| crystal | space group | case | method | ⁷Li principal hyperfine coupling constant of smallest magnitude [MHz] | intermediate-magnitude principal value of the ⁷Li hyperfine tensor [MHz] | A(⁷Li) principal value (largest in magnitude) [MHz] |
|---|---|---|---|---|---|---|
| low quartz (silicon dioxide) | - | (Li_i + N_O) complex, charge +1, spin 1/2, about C1 symmetry, nucleus: Li with 3 O at 1.94 to 1.98 Å, 1 N at 2.00 Å and 2 Si at 2.58 Å, part of the defect, 2.0 Å from the atom with the most spin | HSE06 | 1.86 | -5.59 | -6.42 |
| GaN (gallium(III) nitride) | - | (Be_i + Li_Ga) complex, charge +1, spin 1/2, about Cs symmetry, nucleus: Li with 4 N at 1.91 to 1.98 Å, 1 Be at 1.93 Å and 3 Ga at 2.28 to 2.40 Å, part of the defect, 1.93 Å from the atom with the most spin | HSE06 | 13.5 | 13.5 | 27.2 |
| GaP (gallium(III) phosphide) | - | Li_Ga center, charge -1, spin 1/2, about C3v symmetry, nucleus: Li with 4 P at 2.33 to 2.54 Å, part of the defect, 2.54 Å from the atom with the most spin | HSE06 | 1.06 | -5.67 | -5.67 |
| monoclinic HfO2 | P21/c | La on Hf's site next to interstitial Li, charge +2, spin 1, about C1 symmetry, nucleus: Li with 5 O at 1.80 to 2.26 Å and 3 Hf at 2.51 to 2.78 Å, part of the defect, 2.03 Å from the atom with the most spin | HSE06 | -0.74 | -2.24 | -3.93 |